formula & symmetry & theory & formation enthalpy [eV per atom] \\
\hline
HfAu$_{3}$ & #59 & DFT-r2SCAN & -0.5 \\
Au$_{2}$XeSe & #129 & r²SCAN+D4 & 0.0 \\
YWN$_{3}$ & #161 & DFT-r2SCAN & -1.2 \\
CuCl$_{3}$ & #2 & r²SCAN+rVV10 & -0.5 \\
CaPbTi$_{2}$O$_{6}$ & #146 & r²SCAN+rVV10 & -3.0 \\
BeP$_{2}$O$_{6}$ & #96 & DFT-r2SCAN & -2.5 \\
CaMgPH & #129 & DFT-r2SCAN & -0.9 \\
PKU-5 (Al4B6O15) & - & DFT-r2SCAN & -2.9 \\
AlSeBr & #31 & r²SCAN+D4 & -1.1 \\
LiCuZn & Imma & DFT-PBEsol & -0.1 \\
CaMnPH & #129 & DFT-r2SCAN & -0.9 \\
Li$_{5}$Pt$_{6}$P$_{6}$ & #229 & DFT-r2SCAN & -0.7 \\
SrSn$_{2}$P$_{2}$ & #166 & HSE06+D3 & -0.6 \\
YNi$_{2}$Si$_{2}$ & #139 & DFT-r2SCAN & -0.9 \\
Mg$_{3}$Au$_{2}$ & #127 & DFT-r2SCAN & -0.5 \\
Na3SF & Pm-3m & HSE06+D3 & -1.9 \\